First-principles data

LaIrGe (space group P213) by r2SCAN+D3(BJ)-ATM => heat of formation -0.9 eV/atom
Co (space group No. 191) by optPBE-vdW => mean density of states in a window of roughly ±0.2 eV centred on EF 0.754 states/eV per atom, ⟨vF⟩ 3.419 10⁵ m/s, spin polarisation in the vicinity of the Fermi level -59.51 %, largest on-site spin moment 1.663 Bohr magnetons; vs experimental value: Co (phase not stated): ordered moment 1.71 μB (for Co, net of 3d and 4s parts, neutron diffraction)